First-principles data

1. CrO<sub>2</sub> [Pbcn, orthorhombic]: r2SCAN+U volumetric mass density 4.96 g/cm³, E<sub>hull</sub> (compound itself excluded from the hull) 35 meV per atom, density of states at the Fermi level 0.21 per eV per atom [expt.: CrO2 (tetragonal, P42/mnm): density 4.89 g/cm³ (298 K)]